DFT results

La$_{3}$Ga$_{5}$O$_{12}$ in Ia$\bar{3}$d was studied in DFT (PBEsol), where its ρ equals 6.32 g/cm³ and its decomposition energy (negative if stable) equals -4 meV/atom.
Cu$_{3}$GeS$_{4}$ in Pmn2$_{1}$ was studied in r2SCAN meta-GGA, where its ρ equals 4.52 g/cm³, its crystal binding energy relative to isolated atoms equals 3.83 eV per atom and its total DOS at the Fermi energy equals 0.513 per eV per atom.
Within r2SCAN+rVV10, AgIn$_{2}$PSe$_{2}$ in I$\bar{4}$m2 is found to have a ρ of 5.42 g/cm³, a decomposition energy (negative if stable) of 16 meV/atom and a crystal binding energy relative to isolated atoms of 3.34 eV per atom.
Within r2SCAN meta-GGA, Mn2Ge3O8 in C2/m is found to have a ρ of 5.45 g/cm³, a decomposition energy (negative if stable) of 9 meV/atom and a crystal binding energy relative to isolated atoms of 5.01 eV per atom.
BaRhAgH$_{6}$ in F$\bar{4}$3m was studied in r2SCAN meta-GGA, where its ρ equals 5.42 g/cm³, its decomposition energy (negative if stable) equals 103 meV/atom and its crystal binding energy relative to isolated atoms equals 3.02 eV per atom.
Cd$_{3}$ZnSe$_{4}$ in P$\bar{4}$3m was studied in r2SCAN+rVV10, where its ρ equals 5.56 g/cm³, its decomposition energy (negative if stable) equals 8 meV/atom and its crystal binding energy relative to isolated atoms equals 2.79 eV per atom.
Within r2SCAN meta-GGA, ZrGe$_{2}$O$_{6}$ in P4$_{2}$/mnm is found to have a ρ of 5.85 g/cm³, a decomposition energy (negative if stable) of 124 meV/atom and a crystal binding energy relative to isolated atoms of 5.74 eV per atom.
CuAu-ordered InAlAs$_{2}$ in P$\bar{4}$m2 was studied in r2SCAN+rVV10, where its ρ equals 4.80 g/cm³, its decomposition energy (negative if stable) equals 12 meV/atom and its crystal binding energy relative to isolated atoms equals 3.60 eV per atom.
Within r2SCAN meta-GGA, Ba$_{2}$Mg$_{3}$In$_{5}$ in P$\bar{4}$m2 is found to have a ρ of 5.15 g/cm³, a decomposition energy (negative if stable) of -3 meV/atom, a crystal binding energy relative to isolated atoms of 2.58 eV per atom and a total DOS at the Fermi energy of 0.39 per eV per atom.
Ag3VO4 in C2/c was studied in r2SCAN meta-GGA, where its ρ equals 6.30 g/cm³, its decomposition energy (negative if stable) equals -49 meV/atom and its crystal binding energy relative to isolated atoms equals 4.34 eV per atom.
Within r2SCAN meta-GGA, SrPd4Au8 in I4/mmm is found to have a ρ of 14.52 g/cm³, a decomposition energy (negative if stable) of 23 meV/atom, a crystal binding energy relative to isolated atoms of 3.79 eV per atom and a total DOS at the Fermi energy of 0.34 per eV per atom.
LaCu$_{2}$Sb$_{2}$ in P4/nmm was studied in r2SCAN meta-GGA, where its ρ equals 7.71 g/cm³, its decomposition energy (negative if stable) equals 91 meV/atom, its crystal binding energy relative to isolated atoms equals 3.94 eV per atom and its total DOS at the Fermi energy equals 0.27 per eV per atom.
Within r2SCAN meta-GGA, BeGeSb$_{2}$ in I$\bar{4}$2d is found to have a ρ of 5.32 g/cm³, a decomposition energy (negative if stable) of 9 meV/atom and a crystal binding energy relative to isolated atoms of 3.19 eV per atom.
La2Cu2In in P4/mbm was studied in r2SCAN+rVV10, where its ρ equals 7.24 g/cm³, its decomposition energy (negative if stable) equals 6 meV/atom, its crystal binding energy relative to isolated atoms equals 4.24 eV per atom and its total DOS at the Fermi energy equals 0.69 per eV per atom.
Within r2SCAN+rVV10, TaVReS$_{6}$ in P1 is found to have a ρ of 6.30 g/cm³, a decomposition energy (negative if stable) of -6 meV/atom, a crystal binding energy relative to isolated atoms of 5.43 eV per atom and a total DOS at the Fermi energy of 0.38 per eV per atom.
Ba5Co5O14 in C2 was studied in r2SCAN+U, where its ρ equals 6.06 g/cm³ and its decomposition energy (negative if stable) equals 2 meV/atom.
NaScGe2O6 pyroxene was studied in r2SCAN meta-GGA, where its ρ equals 4.13 g/cm³, its decomposition energy (negative if stable) equals -25 meV/atom and its crystal binding energy relative to isolated atoms equals 5.39 eV per atom.
Within r2SCAN meta-GGA, Sc$_{5}$Se$_{6}$ in C2/m is found to have a ρ of 4.82 g/cm³, a crystal binding energy relative to isolated atoms of 5.13 eV per atom and a total DOS at the Fermi energy of 0.379 per eV per atom.
antiperovskite Mn$_{3}$GaC in Pm$\bar{3}$m was studied in optB86b-vdW, where its ρ equals 7.54 g/cm³ and its total DOS at the Fermi energy equals 0.68 per eV per atom.
Sr8Y3Cu8MnNb4O32 in P1 was studied in r2SCAN+U, where its ρ equals 5.82 g/cm³ and its decomposition energy (negative if stable) equals 42 meV/atom.
Within r2SCAN meta-GGA, MgPd$_{6}$Sn in P4/mmm is found to have a ρ of 10.38 g/cm³, a decomposition energy (negative if stable) of 5 meV/atom, a crystal binding energy relative to isolated atoms of 4.18 eV per atom and a total DOS at the Fermi energy of 0.73 per eV per atom.
Within r2SCAN meta-GGA, Cu2SnSeS2 in Cmc21 is found to have a ρ of 5.12 g/cm³, a decomposition energy (negative if stable) of 31 meV/atom and a crystal binding energy relative to isolated atoms of 3.63 eV per atom.
Within r2SCAN meta-GGA, BiV$_{47}$N$_{24}$ in Cm is found to have a ρ of 6.45 g/cm³, a decomposition energy (negative if stable) of 82 meV/atom, a crystal binding energy relative to isolated atoms of 5.68 eV per atom and a total DOS at the Fermi energy of 0.53 per eV per atom.
Ga$_{8}$Ge in Fmmm was studied in r2SCAN+rVV10, where its ρ equals 6.51 g/cm³, its decomposition energy (negative if stable) equals 123 meV/atom, its crystal binding energy relative to isolated atoms equals 3.02 eV per atom and its total DOS at the Fermi energy equals 0.39 per eV per atom.